Simulation summary

DD-RSH-CAM predicts that P replacing Mg in sellaite (MgF2) has a lowest charge state that is stable of -5 e. r²SCAN gives a Zn atom (bonded to 4 O; to 5 O without the defect; 2.35 Å from the defect) at an O vacancy (charge +2; the missing O was bonded to 4 In and 1 Zn; nearest metals In at 2.3 Å, In at 2.3 Å, Zn at 2.4 Å, In at 2.4 Å and In at 2.5 Å) in amorphous In-Zn mixed oxide with a molar In-to-Zn ratio of 2:1 (remark: not checked against measurements; a learned potential made the glass; without the cell's charged background, about 0.2 eV higher per unit of positive charge; with the core hole its sign may differ) a Zn 1s XPS binding energy shift (initial-state approximation) referenced to the mean of all Zn sites in the defect-free film of 0.57 eV and an initial-state Zn 1s core-level binding energy shift relative to the same atom in the defect-free structure of 0.48 eV.